First-principles data

CeCaK$_{2}$O$_{4}$ (P2/m)
functional: r²SCAN shifted to the HSE06 gap
long-wavelength refractive index: 1.84
ε$_{inf}$: 3.37
589 nm refractive index: 1.87
birefringence in the long-wavelength limit: 0.146
optical birefringence at 589 nm: 0.163
V-number: 29

TaNaO$_{2}$ (P6$_{3}$/mmc)
functional: r²SCAN shifted to the HSE06 gap
long-wavelength refractive index: 2.59
ε$_{inf}$: 6.70
589 nm refractive index: 2.86
birefringence in the long-wavelength limit: 0.823
optical birefringence at 589 nm: 1.129
lowest photon energy with direct absorption coefficient α$_{dir}$ ≥ 1 μm⁻¹: 2.59 eV

U$_{2}$SrRb$_{2}$S$_{7}$ (I4/mmm)
functional: r²SCAN+rVV10 shifted to the HSE06 gap
long-wavelength refractive index: 2.45
ε$_{inf}$: 5.99
589 nm refractive index: 2.92
birefringence in the long-wavelength limit: 0.080
optical birefringence at 589 nm: 0.046
lowest photon energy with direct absorption coefficient α$_{dir}$ ≥ 1 μm⁻¹: 2.17 eV

Fe$_{2}$Ti$_{3}$WP$_{6}$O$_{24}$ (P1)
functional: r²SCAN+U shifted to the HSE06 gap
long-wavelength refractive index: 1.95
ε$_{inf}$: 3.79
589 nm refractive index: 1.84
birefringence in the long-wavelength limit: 0.232
optical birefringence at 589 nm: 0.136
lowest photon energy with direct absorption coefficient α$_{dir}$ ≥ 1 μm⁻¹: 1.07 eV

C17H15BrOS (P21)
functional: r²SCAN+rVV10 shifted to the HSE06 gap
long-wavelength refractive index: 1.90
ε$_{inf}$: 3.62
589 nm refractive index: 2.01
birefringence in the long-wavelength limit: 0.526
optical birefringence at 589 nm: 0.698
V-number: 9.2

HgGd$_{2}$O$_{4}$ (C2/m)
functional: r²SCAN shifted to the HSE06 gap
long-wavelength refractive index: 2.09
ε$_{inf}$: 4.37
589 nm refractive index: 2.14
birefringence in the long-wavelength limit: 0.137
optical birefringence at 589 nm: 0.151
V-number: 28

A-type holmium sesquioxide
functional: r²SCAN shifted to the HSE06 gap
long-wavelength refractive index: 1.98
ε$_{inf}$: 3.93
589 nm refractive index: 2.01
birefringence in the long-wavelength limit: 0.039
optical birefringence at 589 nm: 0.039
V-number: 46
experiment: Ho2O3 (Ia-3): refractive index = 1.96; Ho2O3 (phase not stated): electronic permittivity = 3.56 (optical-region permittivity, evaporated thin film, amorphous or polycrystalline)

InLiRb$_{2}$As$_{2}$ (Ibam)
functional: r²SCAN+rVV10 shifted to the HSE06 gap
long-wavelength refractive index: 2.69
ε$_{inf}$: 7.24
589 nm refractive index: 3.20
birefringence in the long-wavelength limit: 0.175
optical birefringence at 589 nm: 0.184
lowest photon energy with direct absorption coefficient α$_{dir}$ ≥ 1 μm⁻¹: 1.66 eV

Mn$_{2}$CaO$_{4}$ (P$\bar{1}$)
functional: r²SCAN+U shifted to the HSE06 gap
long-wavelength refractive index: 1.99
ε$_{inf}$: 3.97
589 nm refractive index: 2.05
birefringence in the long-wavelength limit: 0.331
optical birefringence at 589 nm: 0.378
V-number: 23
experiment: Mn2CaO4 (marokite, Pbcm): refractive index = 2.07 (at 589 nm, least principal value)

Li2In2TeSe3 (C2)
functional: r²SCAN+rVV10 shifted to the HSE06 gap
long-wavelength refractive index: 2.41
ε$_{inf}$: 5.81
589 nm refractive index: 2.63
birefringence in the long-wavelength limit: 0.018
optical birefringence at 589 nm: 0.024
lowest photon energy with direct absorption coefficient α$_{dir}$ ≥ 1 μm⁻¹: 2.50 eV

Rb2Y2NpS6 (C2/m)
functional: r²SCAN+rVV10 shifted to the HSE06 gap
long-wavelength refractive index: 2.07
ε$_{inf}$: 4.29
589 nm refractive index: 2.15
birefringence in the long-wavelength limit: 0.140
optical birefringence at 589 nm: 0.171
V-number: 18

MnLiCl$_{3}$ (R$\bar{3}$)
functional: r²SCAN+U shifted to the HSE06 gap
long-wavelength refractive index: 1.77
ε$_{inf}$: 3.13
589 nm refractive index: 1.80
birefringence in the long-wavelength limit: 0.007
optical birefringence at 589 nm: 0.007
V-number: 43

Sr$_{3}$UO$_{6}$ (tristrontium uranate) (P2$_{1}$/c)
functional: r²SCAN shifted to the HSE06 gap
long-wavelength refractive index: 1.90
ε$_{inf}$: 3.59
589 nm refractive index: 1.93
birefringence in the long-wavelength limit: 0.024
optical birefringence at 589 nm: 0.025
V-number: 35

FeCoBrCl$_{4}$ (C2/m)
functional: r²SCAN+U+rVV10 shifted to the HSE06 gap
long-wavelength refractive index: 1.88
ε$_{inf}$: 3.55
589 nm refractive index: 2.03
birefringence in the long-wavelength limit: 0.113
optical birefringence at 589 nm: 0.191
lowest photon energy with direct absorption coefficient α$_{dir}$ ≥ 1 μm⁻¹: 2.39 eV

C22H24O16Sm2 (P-1)
functional: r²SCAN+rVV10 shifted to the HSE06 gap
long-wavelength refractive index: 1.71
ε$_{inf}$: 2.92
589 nm refractive index: 1.74
birefringence in the long-wavelength limit: 0.220
optical birefringence at 589 nm: 0.253
V-number: 27

AmCu$_{2}$LaSrO$_{6}$ (I4mm)
functional: r²SCAN shifted to the HSE06 gap
long-wavelength refractive index: 2.43
ε$_{inf}$: 5.92
589 nm refractive index: 2.74
birefringence in the long-wavelength limit: 0.467
optical birefringence at 589 nm: 0.778
lowest photon energy with direct absorption coefficient α$_{dir}$ ≥ 1 μm⁻¹: 2.47 eV

NpCa$_{2}$Rb$_{2}$O$_{6}$ (C2/m)
functional: r²SCAN shifted to the HSE06 gap
long-wavelength refractive index: 1.77
ε$_{inf}$: 3.13
589 nm refractive index: 1.80
birefringence in the long-wavelength limit: 0.084
optical birefringence at 589 nm: 0.091
V-number: 38

TaNpNaO$_{6}$ (P$\bar{3}$1c)
functional: r²SCAN shifted to the HSE06 gap
long-wavelength refractive index: 2.02
ε$_{inf}$: 4.09
589 nm refractive index: 2.08
birefringence in the long-wavelength limit: 0.285
optical birefringence at 589 nm: 0.317
V-number: 26

GaKSi$_{3}$O$_{8}$ (P$\bar{1}$)
functional: r²SCAN shifted to the HSE06 gap
long-wavelength refractive index: 1.53
ε$_{inf}$: 2.33
589 nm refractive index: 1.54
birefringence in the long-wavelength limit: 0.007
optical birefringence at 589 nm: 0.008
V-number: 77
experiment: GaKSi3O8 (phase not stated): refractive index = 1.533 (at 589 nm, least principal value)

FeMnBr$_{4}$ (C2/m)
functional: r²SCAN+U+rVV10 shifted to the HSE06 gap
long-wavelength refractive index: 1.97
ε$_{inf}$: 3.88
589 nm refractive index: 2.02
birefringence in the long-wavelength limit: 0.065
optical birefringence at 589 nm: 0.074
V-number: 27

Ba$_{3}$Te$_{2}$S (Immm)
functional: r²SCAN+rVV10 shifted to the HSE06 gap
long-wavelength refractive index: 2.27
ε$_{inf}$: 5.17
589 nm refractive index: 2.46
birefringence in the long-wavelength limit: 0.011
optical birefringence at 589 nm: 0.015
lowest photon energy with direct absorption coefficient α$_{dir}$ ≥ 1 μm⁻¹: 2.68 eV

β-potassium silyl (Pnma)
functional: r²SCAN shifted to the HSE06 gap
long-wavelength refractive index: 1.93
ε$_{inf}$: 3.71
589 nm refractive index: 2.05
birefringence in the long-wavelength limit: 0.086
optical birefringence at 589 nm: 0.140
V-number: 9.4

CsGeClF2 (P21/m)
functional: r²SCAN+rVV10 shifted to the HSE06 gap
long-wavelength refractive index: 1.71
ε$_{inf}$: 2.91
589 nm refractive index: 1.75
birefringence in the long-wavelength limit: 0.235
optical birefringence at 589 nm: 0.280
V-number: 24

GdSeAt (Pmmn)
functional: r²SCAN+rVV10 shifted to the HSE06 gap
long-wavelength refractive index: 2.35
ε$_{inf}$: 5.51
589 nm refractive index: 2.52
birefringence in the long-wavelength limit: 0.109
optical birefringence at 589 nm: 0.150
V-number: 9.3